Zr<sub>2</sub>F (P-3m1, no. 164) was studied in DFT (r2SCAN), where its formation energy per atom equals -1.3 eV atom⁻¹.
Within DFT (r2SCAN), WMoB (Fmmm, no. 69) is found to have a formation energy per atom of -0.3 eV atom⁻¹.
La11YAu12Bi16 (P-4) was studied in HSEsol, where its formation energy per atom equals -1.0 eV atom⁻¹.
Within DFT (r2SCAN), Pm<sub>16</sub>CrSe<sub>7</sub>O<sub>48</sub> (P-1, no. 2) is found to have a formation energy per atom of -2.5 eV atom⁻¹.
Within DFT (r2SCAN), Pt<sub>4</sub>Ag (R-3m, no. 166) is found to have a formation energy per atom of 0.0 eV atom⁻¹.
LiMnHfSe<sub>4</sub> (Imma, no. 74) was studied in DFT (r2SCAN), where its formation energy per atom equals -1.2 eV atom⁻¹.
Within HSE06+D3, InGa3As4 (P-43m) is found to have a formation energy per atom of -0.4 eV atom⁻¹.
Y<sub>5</sub>Fe<sub>2</sub>Te<sub>2</sub> (Cmcm, no. 63) was studied in r2SCAN+rVV10, where its formation energy per atom equals -0.7 eV atom⁻¹.
Within r2SCAN+rVV10, kesterite Cu<sub>2</sub>ZnSiTe<sub>4</sub> is found to have a formation energy per atom of -0.2 eV atom⁻¹.
Li<sub>4</sub>Mg (R-3m, no. 166) was studied in r2SCAN+rVV10, where its formation energy per atom equals 0.0 eV atom⁻¹.
Within DFT (r2SCAN), EuAl<sub>12</sub>O<sub>19</sub> (P6<sub>3</sub>mc, no. 186) is found to have a formation energy per atom of -3.3 eV atom⁻¹.
Within DFT (r2SCAN), Ba<sub>7</sub>Mn<sub>6</sub>O<sub>19</sub> (C2/m, no. 12) is found to have a formation energy per atom of -2.6 eV atom⁻¹.
Within r2SCAN+rVV10, Zr2Hg3In3 (Pmmm) is found to have a formation energy per atom of -0.3 eV atom⁻¹.
Within DFT (r2SCAN), SrCu<sub>9</sub>Si<sub>2</sub> (I4<sub>1</sub>/amd, no. 141) is found to have a formation energy per atom of -0.1 eV atom⁻¹.
CuScSe2 (P3m1) was studied in DFT (r2SCAN), where its formation energy per atom equals -1.3 eV atom⁻¹.
Y24AgAl7O48 (Cm) (no spin) was studied in DFT (r2SCAN), where its formation energy per atom equals -3.6 eV atom⁻¹.
Within r2SCAN+rVV10, ErFeB (P4/nmm, no. 129) is found to have a formation energy per atom of -0.3 eV atom⁻¹.
CaCo<sub>3</sub>O(PO<sub>4</sub>)<sub>3</sub> (P2<sub>1</sub>/m, no. 11) was studied in r2SCANh, where its formation energy per atom equals -2.2 eV atom⁻¹.
Ca<sub>3</sub>TaO<sub>6</sub> (R-3, no. 148) was studied in hybrid DFT (HSE06), where its formation energy per atom equals -2.8 eV atom⁻¹.
NaSn<sub>3</sub>Se<sub>4</sub> (I4/mmm, no. 139) was studied in r2SCAN+rVV10, where its formation energy per atom equals -0.6 eV atom⁻¹.
Na<sub>2</sub>Ca<sub>3</sub>Si<sub>3</sub>O<sub>10</sub> (C2/c, no. 15) was studied in DFT (r2SCAN), where its formation energy per atom equals -3.1 eV atom⁻¹.
Within DFT (r2SCAN), GdGa<sub>6</sub> (P4/nbm, no. 125) is found to have a formation energy per atom of -0.3 eV atom⁻¹.
Within r2SCAN+rVV10, Sb<sub>3</sub>AsTe<sub>6</sub> (R3m, no. 160) is found to have a formation energy per atom of -0.1 eV atom⁻¹.
Ca4Zr3V8MoO32 (I-42m) (no spin) was studied in DFT (r2SCAN), where its formation energy per atom equals -2.9 eV atom⁻¹.
Within DFT (r2SCAN), Ti<sub>40</sub>Ga<sub>10</sub>PN<sub>20</sub> (Amm2, no. 38) (non-spin-polarized) is found to have a formation energy per atom of -1.3 eV atom⁻¹.
Within DFT (r2SCAN), Ni<sub>7</sub>RhSi<sub>8</sub> (P-1, no. 2) is found to have a formation energy per atom of -0.5 eV atom⁻¹.
Ba<sub>19</sub>In<sub>9</sub>N<sub>9</sub> (C2/m, no. 12) was studied in r2SCAN+rVV10, where its formation energy per atom equals -0.7 eV atom⁻¹.
K<sub>2</sub>Ba<sub>2</sub>Pt (P-3m1, no. 164) was studied in r2SCAN+rVV10, where its formation energy per atom equals -0.4 eV atom⁻¹.
Zr3GeO8 (I-42m) was studied in r2SCAN+rVV10, where its formation energy per atom equals -3.3 eV atom⁻¹.
Within DFT (r2SCAN), La<sub>27</sub>RhPt<sub>17</sub> (P1, no. 1) is found to have a formation energy per atom of -1.0 eV atom⁻¹.
Within r2SCAN+rVV10, LiTa<sub>3</sub>O<sub>8</sub> (P2<sub>1</sub>/c, no. 14) is found to have a formation energy per atom of -3.1 eV atom⁻¹.
Within hybrid DFT (HSE06), Ba<sub>2</sub>ZnAs<sub>2</sub> (Ibam, no. 72) is found to have a formation energy per atom of -1.1 eV atom⁻¹.